r2SCAN run on Co_Al substitution at the CSL Σ9 (221)[1-10] symmetric tilt boundary in NiAl (CsCl structure), Al substitutional site, 1.7 Å off the boundary plane, 1 solute/0.74 nm² (remark: not checked against measurements) finished: segregation energy from a substitutional site in bulk NiAl (negative if bound) = -0.07 eV
r²SCAN+rVV10 run on Cu substituting for Al at the coincidence interface of NiAl(110) with two sheets of graphene, substitution at the most open Al site, coverage one solute per 1.04 nm², 9:20 surface-cell coincidence, twist 30°, graphene strained 0.8%/-1.2% (remark: not checked against measurements; an idealized interface, with no sites tried inside the graphene) finished: segregation energy from a substitutional site in bulk NiAl (negative if bound) = 0.30 eV
r2SCAN run on Ru substituting for Al at the coincidence interface of NiAl(110) with Si-terminated 3C-SiC(111), solute at the most open of the Al sites, 1.16 nm² of interface per solute, matching 10:14 surface unit cells, rotated 10.9°, SiC at 1.4% and -0.6% strain (remark: not checked against measurements; an idealized interface, with no sites tried inside the SiC) finished: segregation energy from a substitutional site in bulk NiAl (negative if bound) = -0.49 eV